First-principles data

- Ca3Ge3Si [C2/m]: r2SCAN wavelength (dip in reflectance) 610 nm, reflectance (dip in reflectance) 43 %
- cubic Gd-Pt compound GdPt2 [Fd-3m]: r2SCAN wavelength (dip in reflectance) 520 nm, reflectance (dip in reflectance) 57 %
- LiLaZn2Ge2 [P-3m1]: r2SCAN wavelength (dip in reflectance) 560 nm, reflectance (dip in reflectance) 49 %
- tetragonal Ni-Pd-Cu-Al compound NiPdCuAl [I-4m2]: r2SCAN wavelength (dip in reflectance) 520 nm, reflectance (dip in reflectance) 55 %
- orthorhombic Ca-Ni-Ir-Zn compound Ca2NiIrZn [Imm2]: r2SCAN wavelength (dip in reflectance) 430 nm, reflectance (dip in reflectance) 45 %
- tetragonal Nb-V-Ru compound Nb3VRu4 [P4/mmm]: r2SCAN wavelength (dip in reflectance) 620 nm, reflectance (dip in reflectance) 57 %
- Sc2NiPt [P4/mmm]: r2SCAN wavelength (dip in reflectance) 420 nm, reflectance (dip in reflectance) 30 %
- cubic Hf-Zr-Rh-Ir compound HfZrRhIr [F-43m]: r2SCAN wavelength (dip in reflectance) 520 nm, reflectance (dip in reflectance) 30 %
- Mg3IrPd2Sn3 [P-62m]: r2SCAN wavelength (dip in reflectance) 440 nm, reflectance (dip in reflectance) 44 %
- orthorhombic Sr-Mg-Ag compound Sr3Mg4Ag4 [Immm]: r2SCAN wavelength (dip in reflectance) 460 nm, reflectance (dip in reflectance) 66 %
- tetragonal Hf-Ir-Bi compound Hf4IrBi2 [I4/mcm]: r2SCAN wavelength (dip in reflectance) 400 nm, reflectance (dip in reflectance) 40 %
- TiTaMnRh [P4mm]: r2SCAN wavelength (dip in reflectance) 620 nm, reflectance (dip in reflectance) 51 %
- tetragonal Ca-Ti-V-Ir compound CaTiVIr2 [I-4m2]: r2SCAN wavelength (dip in reflectance) 440 nm, reflectance (dip in reflectance) 38 %
- trigonal LaScPd2Ge2 (lanthanum scandium palladium germanide) [P-3m1]: r2SCAN wavelength (dip in reflectance) 580 nm, reflectance (dip in reflectance) 38 %
- rhombohedral AcHI [R-3m]: r2SCAN+rVV10 wavelength (dip in reflectance) 410 nm, reflectance (dip in reflectance) 8 %
- La2NiIr3Ga4 [P-4m2]: r2SCAN wavelength (dip in reflectance) 620 nm, reflectance (dip in reflectance) 51 %
- trigonal BiBa3Te2O9 [P-3m1]: r2SCAN wavelength (dip in reflectance) 610 nm, reflectance (dip in reflectance) 14 %
- ScMg2Cu [I4/mmm]: r2SCAN wavelength (dip in reflectance) 410 nm, reflectance (dip in reflectance) 43 %
- TiPdPtGa [F-43m]: r2SCAN wavelength (dip in reflectance) 440 nm, reflectance (dip in reflectance) 36 %
- AlB2-type Ga2Ba: r2SCAN wavelength (dip in reflectance) 600 nm, reflectance (dip in reflectance) 23 %
- hexagonal Sc-Hf-Ga compound Sc2HfGa6 [P6/mmm]: r2SCAN wavelength (dip in reflectance) 610 nm, reflectance (dip in reflectance) 51 %
- hexagonal SnNbSe2 (tin niobium selenide) [P6_3/mmc]: r2SCAN wavelength (dip in reflectance) 530 nm, reflectance (dip in reflectance) 39 %
- hexagonal AuZr4C2Sb [P-6m2]: r2SCAN wavelength (dip in reflectance) 510 nm, reflectance (dip in reflectance) 40 %
- orthorhombic Sr-Ag-Al compound Sr2Ag3Al5 [Ibam]: r2SCAN wavelength (dip in reflectance) 420 nm, reflectance (dip in reflectance) 44 %